Crystal, Space group, System, Theory, Remark, Result
(11-20) rhombohedral SrCaSTe surface, "R3m, rhombohedral", 4.4 Å film, PET-OMAD-S (machine-learned potential), -, surface energy 0.56 J/m²
trigonal Al2PAs, "P3m1, trigonal", "neutral aluminum vacancy (next to 3 As and 1 P), 36-atom cell", DFT-PBE, -, net spin moment of the cell 1.074 μB; largest spin moment on one atom 0.165 μB
AlN, F-43m, "(110) surface, 14.0 Å film", r²SCAN+D3(BJ), doubtful: it includes the strain energy of another functional's geometry, surface energy 2.70 J/m²
(001) ε-FeSi surface, "P213, cubic", 11.1 Å film, rev-vdW-DF2, doubtful: it includes the strain energy of another functional's geometry, surface energy 2.71 J/m²
CoNi3Si8, Pmmm, -, DFT-PBEsol, -, lattice constant a 3.793 Å; lattice constant b 5.341 Å; lattice constant c 7.583 Å
In4Te2SeS, Pm, -, RPBE, -, calculated band gap 0.41 eV
BiGaO3, R32, -, DFT-PBE, -, bulk modulus 141 GPa
(100) tetragonal HfSiSe surface, "P4/nmm, tetragonal", 3.6 Å film, DFT-PBE, -, electron affinity 4.75 eV
half-Heusler LuNiSb, "F-43m, cubic", "neutral antimony vacancy, 24-atom cell", DFT-PBEsol, -, mean outward shift of the defect site's first shell of neighbours 0.128 Å; largest shift of a host atom 0.128 Å
monoclinic Cs2HfS3, "P21/m, monoclinic", -, HSE06@PBE, -, calculated band gap 2.53 eV
ZrCu5, F-43m, "neutral Cu vacancy (16-fold site), 24-atom cell, Zr-rich", DFT (LDA), doubtful: it includes the strain energy of another functional's geometry, formation energy 2.16 eV
trigonal ScZr2CN2, "P3m1, trigonal", -, PET-MAD-S 1.6 (machine-learned potential), -, bulk modulus 201 GPa
D019 Mg3Sn, -, -, MACE-MPA-0 (machine-learned potential), without LO-TO splitting, highest zone-center phonon 215 cm⁻¹
monoclinic YSc3InN5, "Cm, monoclinic", "neutral scandium vacancy (site 3 of 3), 30-atom cell", DFT-PBEsol, -, mean outward shift of the defect site's first shell of neighbours 0.177 Å; largest shift of a host atom 0.223 Å
(001) tetragonal PdSi surface, "P4/nmm, tetragonal", 20.1 Å film, DFT-PBE, -, surface energy 0.96 J/m²
trigonal HfSSe, "P3m1, trigonal", "2D sheet, 5 layers", HSE06@PBE, -, calculated smallest direct gap 2.507 eV
(10-11) trigonal CaMg2Sb2 surface, "P-3m1, trigonal", 10.6 Å film, DFT-HSE06, -, calculated band gap 1.62 eV
MgMnGe, -, "(001) film, about 13 Å thick", DFT (LDA), -, largest spin moment on one atom 1.874 μB
monoclinic Ta4Nb2CN5, "Pm, monoclinic", "neutral nitrogen vacancy (site 3 of 5), 24-atom cell, from the pure elements", SevenNet-0 (machine-learned potential), -, formation energy 1.83 eV
rhombohedral TlIn, "R-3m, rhombohedral", -, PET-MAD-S 1.6 (machine-learned potential), -, formation energy 0.01 eV per atom
Li4SiGe3O10, P1, -, DFT (LDA), -, formation energy -2.36 eV per atom
(001) tetragonal AuO2 surface, "I41/amd, tetragonal", 4.7 Å film, DFT-PBEsol, -, surface energy 1.51 J/m²
pyrite-type NiAs2, Pa-3, "neutral As vacancy, 24-atom cell, As-rich", DFT-PBE, -, formation energy 1.90 eV
(111) L12 Pt3Zn surface, -, 8.9 Å film, DFT-PBEsol, -, work function 5.33 eV